Q: What does HSE12s give for Pt2B [P4/mmm]?
A: The N(E) within ~0.4 eV of E_F is 0.223 states/eV per atom.